According to DFT-r2SCAN, a Bi-on-Ca substitution (BiCa) in potassium calcium chloride KCaCl3 in Cmcm (site fraction 1/6) has a net spin moment of the cell of 1 μB and a largest spin moment on one atom of 0.409 μB.